{"compound": "HoRh3B2", "space_group": "P6/mmm", "method": "phonons alone in r²SCAN, at 300 K", "electron λ_mfp (300 K, r2SCAN) [nm]": 4.6}
{"compound": "Ni3Be2Si4", "space_group": "Imm2", "method": "isotropic Eliashberg theory in r²SCAN", "isotropic Eliashberg T_c [K]": 5.3}
{"compound": "Al3CrZr24N32", "space_group": "I4/mmm", "method": "r2SCAN", "mean atomic volume [Å³/atom]": 12.2}
{"compound": "BeAl2SiP4", "space_group": "I-4", "method": "G0W0 from r²SCAN", "calculated direct bandgap E_g,dir (G0W0 with SOC) [eV]": 2.29, "calculated ΔE_g (direct minus fundamental, SOC-corrected G0W0) [eV]": 0.00}
{"compound": "Cu7B6Se6", "space_group": "P-1", "method": "r2SCAN", "density ρ [g/cc]": 5.73, "energy of cohesion [eV atom⁻¹]": 4.34, "DOS(E_F) [per eV per atom]": 0.18}
{"compound": "BaPt2Be2 (001) surface", "space_group": "I4/mmm", "method": "r2SCAN", "surface energy γ [J/m2]": 0.82}
{"compound": "Bi12PtIr15Sb5S15", "space_group": "R3", "method": "r²SCAN+rVV10", "magnetic moment [Bohr magnetons per atom]": 0.00}
{"compound": "KBaInMoO6", "space_group": "F-43m", "method": "r2SCAN", "density ρ [g/cc]": 5.90, "decomposition energy ΔE_d (compound minus competing phases) [meV/atom]": 45, "energy of cohesion [eV atom⁻¹]": 5.13}